ZnV₂O₆ (C2), -3% uniaxial strain parallel to [100] by PET-OMat-S (machine-learned potential) → energy relative to the unstrained cell 1.635 meV/atom, uniaxial stress, positive in tension -1.266 GPa
SrCaCd₂O₄ (I4/mmm) by PET-OMat-S (machine-learned potential) → volume 15.6 Å³ per atom
Li₃CuCl₆ (R3) by PBEsol → net magnetic moment 0.20 μB per atom
MoOBr₂ (C2/m), pressure: 2 GPa by r2SCAN+rVV10 → lattice constant a 13.29 Å, lattice constant b 3.756 Å, lattice constant c 6.772 Å, density 5.543 g/cm³, mean distance to the nearest neighbour 2.224 Å, shortest distance from O to its first shell of neighbours 1.878 Å